We ran r²SCAN on Ca<sub>8</sub>PdGa<sub>2</sub> in C2/m and found that its formation energy per atom is -0.34 eV atom⁻¹.

We ran r²SCAN on Fe3Ge in I4/mmm and found that its Bader partial charge averaged over Fe sites is 0.14 e and its Bader partial charge averaged over Ge sites is -0.42 e.

We ran r²SCAN on Ti<sub>3</sub>Nb<sub>2</sub>Mn in P2<sub>1</sub>/m and found that its resistivity–mean free path product along the worst axis is 14.8 ×10⁻¹⁶ Ω m² and its current spin polarization is 10 %.

When MgZrRhPd in F-43m is calculated with r²SCAN, the formation energy per atom is -0.74 eV atom⁻¹.